Computed values

Th3Ni13B2(0001) slab (space group P6/mmm) / DFT (r2SCAN) (remark: on the ThNi2 side of (0001), N next to Th, H to Ni and Th) / r2SCAN activation energy for dissociation of adsorbed NH3 0.79 eV / r2SCAN saddle-point energy for NH3 dissociation -0.03 eV / final-state energy for NH3 dissociation onto adjacent sites (r2SCAN) -0.93 eV
Ba2BiO (space group I4/mcm), (100) surface / DFT (r2SCAN) (remark: on (100), N next to Ba, H to Ba and O) / r2SCAN activation energy for dissociation of adsorbed NH3 0.30 eV / r2SCAN saddle-point energy for NH3 dissociation -0.32 eV